Computed values

Task: estimate the HSE06 hybrid DFT result for SnPd3 (Pmmn) (in the unit cell of Cu3Sn) (remark: without LO-TO splitting).
Answer: ω_max(Γ) 273 cm⁻¹

Task: estimate the PET-OMat-S (machine-learned potential) result for Mo3Pt2Cu3 (P-4m2).
Answer: bulk modulus 205 GPa

Task: estimate the r2SCAN+rVV10 result for ZnPtTi (P4mm).
Answer: mean atomic volume 14.7 Å3/atom

Q: What does PET-OMAD-S (machine-learned potential) give for In2NaSbTe2 (I-4m2)?
A: The stiffness matrix element C44 is 3.78 GPa, the Poisson's ratio (Hill) is 0.387, the longitudinal sound velocity vl (polycrystalline) is 2.759 km s⁻¹, the vt (polycrystal) is 1.186 km s⁻¹ and the Debye temperature ΘD from the average sound velocity is 119.8 K.